Calculations on C₄Br₂F₆Te (C2/c, No. 15) (under 4.5 GPa pressure) with rVV10 yield a hole eff. mass (directional harmonic avg.) of 1.608 m0.
With DFT (r2SCAN), we obtain for Li₂ZnBr₂I₂ (P1, No. 1) a hole eff. mass (directional harmonic avg.) of 1.204 m0.
With r²SCAN+D3(BJ), we obtain for ScHI2 (R3m) (+1.5% shear strain between [1-100] and [0001]) a hole eff. mass (directional harmonic avg.) of 1.071 m0, a strain energy E_s of 0.125 meV/atom and a shearing stress (τ) of 0.116 GPa.
Calculations on m-hafnium dioxide ([010], [001] shear strain component = +4.5%) with DFT (PBEsol) (remark: doubtful) yield a hole eff. mass (directional harmonic avg.) of 2.728 m0.
Calculations on LaYAl₂O₆ (Imm2, No. 44) (under 12 GPa pressure) with vdW-DF-cx (remark: doubtful) yield a hole eff. mass (directional harmonic avg.) of 1.033 m0.
Calculations on post-perovskite magnesium metagermanate (Cmcm, No. 63) with optB88-vdW yield a hole eff. mass (directional harmonic avg.) of 1.737 m0.
With TM, we obtain for BeZn₂Se₂Te (P3m1, No. 156) a hole eff. mass (directional harmonic avg.) of 0.328 m0.
With r²SCAN+D3(BJ), we obtain for CS₁₄ (R-3m, No. 166) (-1.5% biaxial strain parallel to (0001)) a hole eff. mass (directional harmonic avg.) of 2.818 m0, a strain energy E_s of 0.849 meV/atom and a mean in-plane normal stress in the tension-positive convention of -0.367 GPa.
Calculations on CsLiZrF₆ (P-31c, No. 163) with DFT (r2SCAN) yield a hole eff. mass (directional harmonic avg.) of 2.070 m0 and a ΔE vs. P312 order of -0.213 meV/atom.
Calculations on Al₂CS (I-42d, No. 122) with MS2 (remark: doubtful) yield a hole eff. mass (directional harmonic avg.) of 0.523 m0.
Calculations on Bi7SbSe12 (Pm) with r²SCAN+D3(BJ) yield a hole eff. mass (directional harmonic avg.) of 1.282 m0.
With N12, we obtain for Be₂SnSiPAs₃ (P1, No. 1) a hole eff. mass (directional harmonic avg.) of 0.224 m0.
With DFT (r2SCAN), we obtain for CsInS2 (R-3m) a hole eff. mass (directional harmonic avg.) of 0.744 m0.
Calculations on K₂BaCd₂Se₄ (C2/m, No. 12) with vdW-DF-cx (remark: doubtful) yield a hole eff. mass (directional harmonic avg.) of 0.850 m0.
Calculations on Mg₂Sn₃ZnO₆ (Pm, No. 6) with DFT (LDA) (remark: doubtful) yield a hole eff. mass (directional harmonic avg.) of 2.654 m0.
With DFT (PBEsol), we obtain for ordered Ga₀.₅Al₀.₅As (P-4m2, No. 115) ([100], [001] shear strain component = +5.4%) a hole eff. mass (directional harmonic avg.) of 0.151 m0, a strain energy E_s of 10.94 meV/atom and a shearing stress (τ) of 2.850 GPa.
With DFT (r2SCAN), we obtain for LaTaO4 (I41/a) (at 15 GPa) a hole eff. mass (directional harmonic avg.) of 2.079 m0.
With DFT (PBEsol), we obtain for Ag2ZnSiO4 (Pc) (-1.6% biaxial strain in the (001) plane) (remark: doubtful) a hole eff. mass (directional harmonic avg.) of 2.934 m0.
With optPBE-vdW, we obtain for ZrSn₂S₂Se₄ (Cm, No. 8) (remark: doubtful: the gap is so narrow that the bands may be inverted) a hole eff. mass (directional harmonic avg.) of 0.431 m0.
Calculations on CO2 (Pa-3) with r²SCAN+D3(BJ) (remark: doubtful) yield a hole eff. mass (directional harmonic avg.) of 4.274 m0.
With rVV10, we obtain for C₆H₆N₂OSe₂ (P2₁, No. 4) (using the C₆H₆N₂OS₂ cell parameters) a hole eff. mass (directional harmonic avg.) of 1.799 m0.
With TM, we obtain for As2O3 (P63mc) a hole eff. mass (directional harmonic avg.) of 2.350 m0.
With DFT (r2SCAN), we obtain for NaLi₂LaP₂ (P-3m1, No. 164) a hole eff. mass (directional harmonic avg.) of 0.483 m0.
Calculations on BaSrHfS₄ (Cmcm, No. 63) with DFT (PBEsol) (remark: doubtful) yield a hole eff. mass (directional harmonic avg.) of 0.761 m0.